First-principles data

- gas-phase dissociation ZnEt(SiMe3)⁺ → Zn(SiMe3) + C2H5⁺: ωB97M-V//ωB97X-D3(BJ) (remark: not checked against measurements) dissociation energy at 0 K 3.23 eV
- gas-phase dissociation GaH2(OiPr)⁻ → GaH2 + OiPr⁻: ωB97M-V//ωB97X-D3(BJ) (remark: not checked against measurements) dissociation energy at 0 K 2.55 eV